When InP (indium monophosphide) (space group F4̄3m) ([111] tensile test at a constant confining pressure of 4 GPa, other stresses relaxed, stress and strain measured from the hydrostatically compressed state) is calculated with DFT-r2SCAN, the ε_trans along [11̄0] at ε_axial = +1% is -0.3 %, the ε_trans along [11̄0] at ε_axial = +2.5% is -0.7 %, the ε_trans along [11̄0] at ε_axial = +5% is -1.3 %, the ε_trans along [11̄0] at ε_axial = +7.5% is -1.8 %, the ε_trans along [11̄0] at ε_axial = +10% is -2.2 % and the ε_trans along [11̄0] at ε_axial = +12.5% is -2.6 %.
We ran DFT-r2SCAN on LiNbO₃ (lithium metaniobate) (space group R3c) (structure type LiNbO₃, tensile axis ∥ [101̄1̄], other σij = 0) and found that its lateral strain normal to both the tensile axis and [1̄21̄0] at 11.2% elongation is -2.1 % and its lateral strain normal to both the tensile axis and [1̄21̄0] at 12.5% elongation is -2.2 %.
When WC (space group P-6m2) (WC-type structure, in tension along [10-10], other stresses relaxed) is calculated with DFT-r2SCAN, the ε_trans along [1̄21̄0] at ε_axial = +15% is -2.6 %, the ε_trans along [1̄21̄0] at ε_axial = +17.5% is -2.8 %, the ε_trans along [1̄21̄0] at ε_axial = +20% is -3.1 %, the ε_trans along [1̄21̄0] at ε_axial = +22.5% is -3.2 %, the ε_trans along [1̄21̄0] at ε_axial = +25% is -3.3 % and the ε_trans along [1̄21̄0] at ε_axial = +27.5% is -3.4 %.
We ran DFT-r2SCAN on an ordered alloy with Y on 1 of 6 Al sites in AlN (space group P63mc) (wurtzite structure, neutral Al5YN6 cell of symmetry P31m, in tension along [0001], other stresses relaxed) and found that its ε_trans along [21̄1̄0] at ε_axial = +14.3% is -2.1 %, its ε_trans along [21̄1̄0] at ε_axial = +15% is -2.2 %, its ε_trans along [21̄1̄0] at ε_axial = +15.6% is -2.2 % and its ε_trans along [21̄1̄0] at ε_axial = +16.2% is -2.2 %.
We ran DFT-r2SCAN on Cu (space group Fm-3m) (in tension along [100], other stresses relaxed) (remark: past the first instability in r2SCAN) and found that its ε_trans along [010] at ε_axial = +25% is -5.6 %, its ε_trans along [010] at ε_axial = +25.6% is -5.6 %, its ε_trans along [010] at ε_axial = +26.2% is -5.7 %, its ε_trans along [010] at ε_axial = +27.5% is -5.8 %, its ε_trans along [010] at ε_axial = +30% is -5.9 % and its ε_trans along [010] at ε_axial = +32.5% is -6.1 %.
When PtAl2 (space group Fm-3m) (fluorite-type structure, in tension along [110], other stresses relaxed) is calculated with DFT-r2SCAN, the lateral strain normal to both the tensile axis and [001] at 15% elongation is -2.9 % and the lateral strain normal to both the tensile axis and [001] at 17.5% elongation is -3.3 %.
We ran DFT-r2SCAN on NbN (niobium(III) nitride) (space group Fm3̄m) (stretched along [111], otherwise unconstrained) (remark: in r2SCAN the structure is unstable, or nearly so, even before it's strained) and found that its lateral strain normal to both the tensile axis and [11̄0] at 1% elongation is -0.4 %, its lateral strain normal to both the tensile axis and [11̄0] at 2.5% elongation is -1.0 %, its lateral strain normal to both the tensile axis and [11̄0] at 5% elongation is -1.9 %, its lateral strain normal to both the tensile axis and [11̄0] at 7.5% elongation is -2.8 %, its lateral strain normal to both the tensile axis and [11̄0] at 10% elongation is -3.7 % and its lateral strain normal to both the tensile axis and [11̄0] at 12.5% elongation is -4.6 %.
When an ordered alloy formed by replacing 1 out of every 16 Ge atoms with Pb in Ge (germanium) (space group Fd3̄m) (F4̄3m Ge₁₅Pb cell, zero net charge, [111] tensile loading, transverse and shear stresses relaxed) is calculated with DFT-r2SCAN, the lateral strain normal to both the tensile axis and [11̄0] at 15% elongation is -1.6 %, the lateral strain normal to both the tensile axis and [11̄0] at 16.5% elongation is -1.7 %, the lateral strain normal to both the tensile axis and [11̄0] at 17.5% elongation is -1.9 %, the lateral strain normal to both the tensile axis and [11̄0] at 18.8% elongation is -2.0 % and the lateral strain normal to both the tensile axis and [11̄0] at 20% elongation is -2.3 %.
When Mo (molybdenum) (space group Im3̄m) (compression ∥ [111], all other σij = 0) is calculated with DFT-r2SCAN (remark: past the first instability in r2SCAN), the transverse strain ε⊥ orthogonal to [11̄0] and the load under an applied compressive strain of 24% is 10.6 %, the transverse strain ε⊥ orthogonal to [11̄0] and the load under an applied compressive strain of 26% is 12.0 %, the transverse strain ε⊥ orthogonal to [11̄0] and the load under an applied compressive strain of 28% is 14.0 % and the transverse strain ε⊥ orthogonal to [11̄0] and the load under an applied compressive strain of 30% is 16.0 %.
We ran DFT-r2SCAN on HfO₂ (hafnium(IV) oxide) (space group P2₁/c) (monoclinic baddeleyite, a < b < c, β = 100°, under uniaxial compressive stress along [001]) (remark: past the first instability in r2SCAN) and found that its transverse strain ε⊥ orthogonal to [010] and the load under an applied compressive strain of 20% is 3.5 %, its transverse strain ε⊥ orthogonal to [010] and the load under an applied compressive strain of 22% is 4.3 %, its transverse strain ε⊥ orthogonal to [010] and the load under an applied compressive strain of 24% is 5.2 %, its transverse strain ε⊥ orthogonal to [010] and the load under an applied compressive strain of 25% is 5.7 % and its transverse strain ε⊥ orthogonal to [010] and the load under an applied compressive strain of 25.5% is 6.0 %.
We ran DFT-r2SCAN on Si (elemental silicon) (space group Fd3̄m) ([100] tensile test at a constant confining pressure of 4 GPa, other stresses relaxed, stress and strain measured from the hydrostatically compressed state) and found that its ε_trans along [010] at ε_axial = +30% is -8.7 %.
We ran DFT-r2SCAN on NiAl (nickel monoaluminide) (space group Pm3̄m) (stretched along [111], otherwise unconstrained) (remark: past the first instability in r2SCAN) and found that its lateral strain normal to both the tensile axis and [11̄0] at 30% elongation is -5.7 %.
We ran DFT-r2SCAN on Al₂O₃ (aluminum(III) oxide) (space group R3̄c) (corundum structure, uniaxial compression along [0001], all other stress components relaxed) (remark: past the first instability in r2SCAN) and found that its transverse strain ε⊥ orthogonal to [21̄1̄0] and the load under an applied compressive strain of 24% is 7.2 %, its transverse strain ε⊥ orthogonal to [21̄1̄0] and the load under an applied compressive strain of 26% is 8.0 %, its transverse strain ε⊥ orthogonal to [21̄1̄0] and the load under an applied compressive strain of 28% is 9.0 % and its transverse strain ε⊥ orthogonal to [21̄1̄0] and the load under an applied compressive strain of 30% is 9.8 %.
When Al₃Sc (scandium trialuminide) (space group Pm3̄m) (ordered fcc (L1_2), tensile axis ∥ [100], σij = 0 except for the axial component) is calculated with DFT-r2SCAN (remark: past the first instability in r2SCAN), the ε_trans along [010] at ε_axial = +30% is -3.3 %, the ε_trans along [010] at ε_axial = +32.5% is -3.5 % and the ε_trans along [010] at ε_axial = +35% is -3.8 %.
When an ordered alloy with Al on 1 of 6 Ga sites in GaN (space group P63mc) (wurtzite structure, neutral Ga5AlN6 cell of symmetry P31m, in tension along [0001], other stresses relaxed) is calculated with DFT-r2SCAN, the lateral strain normal to both the tensile axis and [21̄1̄0] at 1% elongation is -0.2 %, the lateral strain normal to both the tensile axis and [21̄1̄0] at 2.5% elongation is -0.4 %, the lateral strain normal to both the tensile axis and [21̄1̄0] at 5% elongation is -0.8 %, the lateral strain normal to both the tensile axis and [21̄1̄0] at 7.5% elongation is -1.1 %, the lateral strain normal to both the tensile axis and [21̄1̄0] at 10% elongation is -1.2 % and the lateral strain normal to both the tensile axis and [21̄1̄0] at 12.5% elongation is -1.3 %.
When Ir (iridium) (space group Fm3̄m) (compression ∥ [100], all other σij = 0) is calculated with DFT-r2SCAN, the transverse strain along [010] at 0.8% compressive strain is 0.2 %, the transverse strain along [010] at 2% compressive strain is 0.6 %, the transverse strain along [010] at 4% compressive strain is 1.3 %, the transverse strain along [010] at 6% compressive strain is 2.0 % and the transverse strain along [010] at 8% compressive strain is 2.9 %.
When NiSi (nickel monosilicide) (space group Pnma) (isostructural with MnP, axes chosen so that b < a < c, pulled parallel to [101], only the axial stress nonzero) is calculated with DFT-r2SCAN, the ε_trans along [010] at ε_axial = +1% is -1.0 %, the ε_trans along [010] at ε_axial = +2.5% is -2.4 %, the ε_trans along [010] at ε_axial = +3.1% is -2.9 % and the ε_trans along [010] at ε_axial = +3.8% is -3.7 %.
We ran DFT-r2SCAN on TiSi₂ (titanium disilicide) (space group Fddd) (structure type C54, axis convention c > a > b, tensile axis [101], other σij = 0) and found that its ε_trans along [010] at ε_axial = +15% is -2.0 %, its ε_trans along [010] at ε_axial = +15.7% is -2.2 %, its ε_trans along [010] at ε_axial = +16.2% is -2.4 %, its ε_trans along [010] at ε_axial = +16.9% is -2.6 % and its ε_trans along [010] at ε_axial = +17.5% is -2.9 %.
When TaN (tantalum(III) nitride) (space group P6̄m2) (structure type WC, tensile axis ∥ [21̄1̄0], other σij = 0) is calculated with DFT-r2SCAN, the lateral strain normal to both the tensile axis and [0001] at 15% elongation is -3.9 %, the lateral strain normal to both the tensile axis and [0001] at 17.5% elongation is -4.6 %, the lateral strain normal to both the tensile axis and [0001] at 20% elongation is -5.4 %, the lateral strain normal to both the tensile axis and [0001] at 22.5% elongation is -6.2 %, the lateral strain normal to both the tensile axis and [0001] at 25% elongation is -7.3 % and the lateral strain normal to both the tensile axis and [0001] at 27.5% elongation is -8.4 %.
We ran DFT-r2SCAN on Ta (elemental tantalum) (space group Im3̄m) ([111] tensile test at a constant confining pressure of 8 GPa, other stresses relaxed, stress and strain measured from the hydrostatically compressed state) and found that its lateral strain normal to both the tensile axis and [11̄0] at 12.5% elongation is -4.2 %, its lateral strain normal to both the tensile axis and [11̄0] at 15% elongation is -4.8 %, its lateral strain normal to both the tensile axis and [11̄0] at 17.5% elongation is -5.3 % and its lateral strain normal to both the tensile axis and [11̄0] at 20% elongation is -5.8 %.
We ran DFT-r2SCAN on MoSi₂ (moly disilicide) (space group I4/mmm) (C11b-type, [001] tensile loading, transverse and shear stresses relaxed) and found that its ε_trans along [100] at ε_axial = +1% is -0.2 %, its ε_trans along [100] at ε_axial = +2.5% is -0.4 %, its ε_trans along [100] at ε_axial = +5% is -0.8 % and its ε_trans along [100] at ε_axial = +7.5% is -1.2 %.
When Ga₂O₃ (gallium sesquioxide) (space group C2/m) (β-Ga₂O₃-type cell with a longest and b shortest, β = 104°, compressive strain applied along [100], otherwise stress-free) is calculated with DFT-r2SCAN, the transverse strain along [010] at 0.8% compressive strain is 0.2 %, the transverse strain along [010] at 2% compressive strain is 0.6 %, the transverse strain along [010] at 4% compressive strain is 1.1 %, the transverse strain along [010] at 6% compressive strain is 1.4 %, the transverse strain along [010] at 8% compressive strain is 1.5 % and the transverse strain along [010] at 8.8% compressive strain is 1.4 %.
We ran DFT-r2SCAN on BN (space group F-43m) (in tension along [100], other stresses relaxed) and found that its ε_trans along [010] at ε_axial = +15% is -1.3 %, its ε_trans along [010] at ε_axial = +17.5% is -1.3 %, its ε_trans along [010] at ε_axial = +20% is -1.3 %, its ε_trans along [010] at ε_axial = +22.5% is -1.1 % and its ε_trans along [010] at ε_axial = +25% is -0.9 %.
We ran DFT-r2SCAN on La₂O₃ (lanthanum sesquioxide) (space group P3̄m1) (A-type structure, in tension along [10-10], other stresses relaxed) and found that its ε_trans along [1̄21̄0] at ε_axial = +1% is -0.6 %, its ε_trans along [1̄21̄0] at ε_axial = +2.5% is -1.5 %, its ε_trans along [1̄21̄0] at ε_axial = +5% is -2.8 %, its ε_trans along [1̄21̄0] at ε_axial = +7.5% is -4.0 %, its ε_trans along [1̄21̄0] at ε_axial = +10% is -5.1 % and its ε_trans along [1̄21̄0] at ε_axial = +12.5% is -6.0 %.
We ran DFT-r2SCAN on an ordered alloy formed by replacing 1 out of every 8 Ga atoms with Cd in GaAs (gallium monoarsenide) (space group F4̄3m) (F4̄3m Ga₇CdAs₈ cell, zero net charge, [111] tensile loading, transverse and shear stresses relaxed) and found that its lateral strain normal to both the tensile axis and [11̄0] at 15% elongation is -2.3 %, its lateral strain normal to both the tensile axis and [11̄0] at 16.2% elongation is -2.3 % and its lateral strain normal to both the tensile axis and [11̄0] at 17.5% elongation is -2.4 %.
We ran DFT-r2SCAN on SiC (carborundum) (space group P6₃mc) (4H structure, compressive strain applied along [101̄0], other strain components free to relax) and found that its transverse strain ε⊥ orthogonal to [1̄21̄0] and the load under an applied compressive strain of 12% is 0.3 %, its transverse strain ε⊥ orthogonal to [1̄21̄0] and the load under an applied compressive strain of 14% is 0.1 %, its transverse strain ε⊥ orthogonal to [1̄21̄0] and the load under an applied compressive strain of 16% is -0.3 %, its transverse strain ε⊥ orthogonal to [1̄21̄0] and the load under an applied compressive strain of 16.6% is -0.4 %, its transverse strain ε⊥ orthogonal to [1̄21̄0] and the load under an applied compressive strain of 17.3% is -0.6 % and its transverse strain ε⊥ orthogonal to [1̄21̄0] and the load under an applied compressive strain of 18% is -0.8 %.
When Si₃N₄ (trisilicon tetranitride) (space group P6₃/m) (β-Si₃N₄-type lattice, compressed along [21̄1̄0], other strains unconstrained) is calculated with DFT-r2SCAN (remark: the structure may change to another form before the highest stress), the transverse strain along [0001] at 25.5% compressive strain is 8.6 %.
We ran DFT-r2SCAN on BaTiO₃ (barium metatitanate) (space group P4mm) (tetragonal perovskite structure, in tension along [001], other stresses relaxed) (remark: in r2SCAN the structure is unstable, or nearly so, even before it's strained) and found that its lateral strain normal to both the tensile axis and [100] at 1% elongation is -0.2 %, its lateral strain normal to both the tensile axis and [100] at 2.5% elongation is -0.5 %, its lateral strain normal to both the tensile axis and [100] at 5% elongation is -1.0 %, its lateral strain normal to both the tensile axis and [100] at 7.5% elongation is -1.5 %, its lateral strain normal to both the tensile axis and [100] at 8.1% elongation is -1.6 % and its lateral strain normal to both the tensile axis and [100] at 8.8% elongation is -1.7 %.
When TiN (titanium(III) nitride) (space group Fm3̄m) ([111] tensile test at a constant confining pressure of 4 GPa, other stresses relaxed, stress and strain measured from the hydrostatically compressed state) is calculated with DFT-r2SCAN (remark: past the first instability in r2SCAN), the lateral strain normal to both the tensile axis and [11̄0] at 32.5% elongation is -4.1 %, the lateral strain normal to both the tensile axis and [11̄0] at 35% elongation is -4.2 %, the lateral strain normal to both the tensile axis and [11̄0] at 37.5% elongation is -4.3 %, the lateral strain normal to both the tensile axis and [11̄0] at 40% elongation is -4.4 %, the lateral strain normal to both the tensile axis and [11̄0] at 42.5% elongation is -4.6 % and the lateral strain normal to both the tensile axis and [11̄0] at 45% elongation is -4.8 %.
When WSi2 (space group I4/mmm) (C11b structure, in tension along [101], other stresses relaxed) is calculated with DFT-r2SCAN, the ε_trans along [010] at ε_axial = +1% is -0.2 %, the ε_trans along [010] at ε_axial = +2.5% is -0.5 %, the ε_trans along [010] at ε_axial = +5% is -0.8 %, the ε_trans along [010] at ε_axial = +7.5% is -1.2 % and the ε_trans along [010] at ε_axial = +10% is -1.6 %.
When SiO2 (space group P3121) (α-quartz structure, in compression along [10-10], other stresses relaxed) is calculated with DFT-r2SCAN, the transverse strain along [1̄21̄0] at 23% compressive strain is 4.6 % and the transverse strain along [1̄21̄0] at 24% compressive strain is 5.0 %.
When BAs (space group F-43m) (in tension along [111], other stresses relaxed) is calculated with DFT-r2SCAN, the ε_trans along [11̄0] at ε_axial = +1% is -0.1 %, the ε_trans along [11̄0] at ε_axial = +2.5% is -0.2 %, the ε_trans along [11̄0] at ε_axial = +5% is -0.4 %, the ε_trans along [11̄0] at ε_axial = +7.5% is -0.5 %, the ε_trans along [11̄0] at ε_axial = +10% is -0.6 % and the ε_trans along [11̄0] at ε_axial = +12.5% is -0.6 %.